formula	theory	carbon-hydrogen distance in the activated complex (bond being broken) [angstrom]	TS imaginary mode frequency with a frozen slab (absolute value) [cm^-1]	net QTAIM charge on the adsorbate in the transition state [e]	ZPE difference between transition state and initial state [eV]
Rh(100): cyclo[CH2CH2CH2CH2CH2CH2]* → cyclo[CH2CH2CH2CH2CH2CH]* + H*	rev-vdW-DF2	1.59	657	0.00	-0.13